When the reaction Ir(C2H4)2(acac)(g) + 43/2 O3(g) → Ir(s) + 7 CO2(g) + 2 CO(g) + 43/2 O2(g) + 15/2 H2O(g) (acac: acetylacetonate) is calculated with RPBE//rev-vdW-DF2 (remark: this method missed its lab check, putting depositions too far uphill), the electronic energy of reaction is -74.68 eV, the Δ_rG at 200 °C, p_i = 1 bar for every gas is -85.29 eV, the Δ_rG at 300 °C, p_i = 1 bar for every gas is -87.54 eV and the Δ_rG at 400 °C, p_i = 1 bar for every gas is -89.74 eV.
We ran rev-vdW-DF2 on the reaction Ru(EtCp)(dmpd)(g) + 15 O2(g) → Ru(s) + 14 CO2(g) + 8 H2(g) + 2 H2O(g) (dmpd: 2,4-dimethylpentadienyl) (remark: this method missed its lab check, putting depositions too far uphill) and found that its electronic energy of reaction is -59.13 eV, its Δ_rG at 200 °C, p_i = 1 bar for every gas is -64.58 eV, its Δ_rG at 300 °C, p_i = 1 bar for every gas is -65.50 eV and its Δ_rG at 400 °C, p_i = 1 bar for every gas is -66.44 eV.
When the reaction 5 MoCl5(g) + 37/4 SiH2Cl2(g) → Mo5Si3(s) + 25/4 SiCl4(g) + 37/2 HCl(g) is calculated with RPBE//rev-vdW-DF2 (remark: this method missed its lab check, putting depositions too far uphill), the electronic energy of reaction is -4.65 eV, the Δ_rG at 200 °C, p_i = 1 bar for every gas is -10.10 eV, the Δ_rG at 300 °C, p_i = 1 bar for every gas is -11.16 eV and the Δ_rG at 400 °C, p_i = 1 bar for every gas is -12.22 eV.
When the reaction NiCp(NO)(g) + 11/2 O2(g) → Ni(s) + 5 CO2(g) + 3/2 H2(g) + NO(g) + H2O(g) is calculated with RPBE//rev-vdW-DF2 (remark: this method missed its lab check, putting depositions too far uphill), the electronic energy of reaction is -21.37 eV, the Δ_rG at 200 °C, p_i = 1 bar for every gas is -22.61 eV, the Δ_rG at 300 °C, p_i = 1 bar for every gas is -22.84 eV and the Δ_rG at 400 °C, p_i = 1 bar for every gas is -23.07 eV.
We ran rev-vdW-DF2 on the reaction of gaseous HfF4 with 8 SiH2I2(g) to give solid HfSi2, 4 SiI4(g), 2 SiF2(g) and 8 H2(g) (remark: this method missed its lab check, putting depositions too far uphill) and found that its electronic energy of reaction is 2.10 eV, its Δ_rG at 200 °C, p_i = 1 bar for every gas is -0.24 eV, its Δ_rG at 300 °C, p_i = 1 bar for every gas is -0.67 eV and its Δ_rG at 400 °C, p_i = 1 bar for every gas is -1.10 eV.
We ran r2SCAN+rVV10//rev-vdW-DF2 on the gas-to-solid reaction forming one TiSi2(s) from TiI4(g) and 6 SiHCl3(g), with 4 SiCl3I(g) and 6 HCl(g) as by-products (remark: this method missed its lab check, putting depositions too far uphill) and found that its electronic energy of reaction is 5.39 eV, its Δ_rG at 200 °C, p_i = 1 bar for every gas is 3.61 eV, its Δ_rG at 300 °C, p_i = 1 bar for every gas is 3.26 eV and its Δ_rG at 400 °C, p_i = 1 bar for every gas is 2.91 eV.
When the reaction CoCp2(g) + 20 N2O(g) → Co(s) + 10 CO2(g) + 5 H2(g) + 20 N2(g) is calculated with optB88-vdW//rev-vdW-DF2 (remark: this method missed its lab check, putting depositions too far uphill), the electronic energy of reaction is -48.57 eV, the Δ_rG at 200 °C, p_i = 1 bar for every gas is -59.59 eV, the Δ_rG at 300 °C, p_i = 1 bar for every gas is -61.54 eV and the Δ_rG at 400 °C, p_i = 1 bar for every gas is -63.53 eV.
We ran RPBE//rev-vdW-DF2 on the reaction 1/2 Pt(s) + PtF6(g) → 3/2 PtF4(s) (remark: this method missed its lab check, putting depositions too far uphill) and found that its electronic energy of reaction is -0.98 eV, its Δ_rG at 200 °C, p_i = 1 bar for every gas is 0.13 eV, its Δ_rG at 300 °C, p_i = 1 bar for every gas is 0.35 eV and its Δ_rG at 400 °C, p_i = 1 bar for every gas is 0.56 eV.
When the reaction NiCp2(g) + SiCl4(g) + 3 H2(g) → NiSi(s) + 2 CpH(g) + 4 HCl(g) is calculated with optB88-vdW//rev-vdW-DF2 (remark: this method missed its lab check, putting depositions too far uphill), the electronic energy of reaction is 1.30 eV, the Δ_rG at 200 °C, p_i = 1 bar for every gas is 0.53 eV, the Δ_rG at 300 °C, p_i = 1 bar for every gas is 0.34 eV and the Δ_rG at 400 °C, p_i = 1 bar for every gas is 0.16 eV.
When the reaction 3 Al(CH3CH(CH2)CH3)3(g) + 1/2 [Cu(Me-amd)]2(g) → CuAl2(s) + Al(CH3CH(CH2)CH3)2(Me-amd)(g) + 7 CH3C(CH2)CH3(g) + 7/2 H2(g) (Me-amd: N,N'-dimethylacetamidinate) is calculated with rev-vdW-DF2 (remark: this method missed its lab check, putting depositions too far uphill), the electronic energy of reaction is 2.35 eV, the Δ_rG at 200 °C, p_i = 1 bar for every gas is -4.26 eV, the Δ_rG at 300 °C, p_i = 1 bar for every gas is -5.43 eV and the Δ_rG at 400 °C, p_i = 1 bar for every gas is -6.61 eV.
When the reaction Zr(N(CH3)2)3Cp(g) + 2 SiH4(g) → ZrSi2(s) + 3 CH3NCH2(g) + 5/2 C2H4(g) + 3 H2(g) is calculated with r2SCAN+rVV10//rev-vdW-DF2 (remark: this method missed its lab check, putting depositions too far uphill), the electronic energy of reaction is 4.16 eV, the Δ_rG at 200 °C, p_i = 1 bar for every gas is 0.13 eV, the Δ_rG at 300 °C, p_i = 1 bar for every gas is -0.64 eV and the Δ_rG at 400 °C, p_i = 1 bar for every gas is -1.43 eV.
When the reaction Mo(PhEt)2(g) → Mo(s) + 2 PhEt(g) (PhEt: ethylbenzene) is calculated with RPBE//rev-vdW-DF2 (remark: this method missed its lab check, putting depositions too far uphill), the electronic energy of reaction is -1.84 eV, the Δ_rG at 200 °C, p_i = 1 bar for every gas is -2.81 eV, the Δ_rG at 300 °C, p_i = 1 bar for every gas is -3.01 eV and the Δ_rG at 400 °C, p_i = 1 bar for every gas is -3.21 eV.
We ran rev-vdW-DF2 on the reaction Cu(hfac)2(g) + 4 Al(CH3)2Cl(g) → CuAl(s) + 2 Al(hfac)Cl2(g) + Al(CH3)3(g) + 5 CH3(g) (hfac: hexafluoroacetylacetonate) (remark: this method missed its lab check, putting depositions too far uphill) and found that its electronic energy of reaction is 4.33 eV, its Δ_rG at 200 °C, p_i = 1 bar for every gas is 2.30 eV, its Δ_rG at 300 °C, p_i = 1 bar for every gas is 1.95 eV and its Δ_rG at 400 °C, p_i = 1 bar for every gas is 1.62 eV.
We ran r2SCAN+rVV10//rev-vdW-DF2 on the reaction Ru(chd)(CO)3(g) + Al(CH3)3(g) → RuAl(s) + C6H6(g) + 1/4 C2H4(g) + 3 CO(g) + 5/2 CH4(g) (chd: 1,3-cyclohexadiene) (remark: this method missed its lab check, putting depositions too far uphill) and found that its electronic energy of reaction is -0.03 eV, its Δ_rG at 200 °C, p_i = 1 bar for every gas is -3.04 eV, its Δ_rG at 300 °C, p_i = 1 bar for every gas is -3.62 eV and its Δ_rG at 400 °C, p_i = 1 bar for every gas is -4.19 eV.